Calculated properties

Task: estimate the HSE06 ΔSCF on r2SCAN geometries result for As on Ga's site next to Be on Ga's site in zinc-blende GaAs (F-43m) (charge -1, atom: As with 1 Be at 2.29 Å and 3 Ga at 2.45 Å, 2.3 Å from the defect) (remark: such values missed their lab check; one k-point can split like atoms by about 0.3 eV).
Answer: ΔEB(As 3d) relative to the perfect crystal -0.44 eV

Task: estimate the r2SCAN ΔSCF result for C on As's site next to interstitial H in zinc-blende AlAs (F-43m) (charge -2, atom: As with 4 Al at 2.44 to 2.74 Å, 3.8 Å from the defect) (remark: such values missed their lab check; one k-point can split like atoms by about 0.3 eV).
Answer: ΔEB(As 3d) relative to the perfect crystal -0.88 eV, initial-state As 3d binding-energy shift with respect to the pristine crystal -0.83 eV and final-state contribution to the As 3d core-level shift relative to the perfect crystal -0.05 eV